Computed values

r2SCAN-D4//ωB97X-D3(BJ) gives gaseous WFCl⁻ (quartet, anion of: chlorofluorotungsten) (remark: a ground state's spin is unsure) an electronic energy of the S = 5/2 state relative to the S = 3/2 state of -0.02 eV.

r2SCAN-D4//ωB97X-D3(BJ) gives gaseous RuBr3 (name: ruthenium tribromide) an electronic energy of the S = 5/2 state relative to the S = 3/2 state of 0.23 eV and a ΔE_elec (doublet − quartet) of 0.55 eV.